Calculated properties

[r2SCAN+rVV10] low-cristobalite SiO2(101) surface with 4.9 Cl per 100 Å², etch step (*O)3SiCl + HCl(g) + H2O(g) → (*O)2SiCl2 + *OH + H2O(g) (HCl breaking the Si-O back bond, with H2O as the proton's relay), lateral cell size: 1.63 nm²: E_HOMO of the reacted slab (E_vac = 0, any gas product removed) = -8.31 eV, bottom of the slab's unoccupied states relative to vacuum at the end of the step, with any evolved gas removed = -1.69 eV, Δμ⊥ per cell (outward positive, post-step minus pre-step surface, any gas product gone) = 0.07 e Å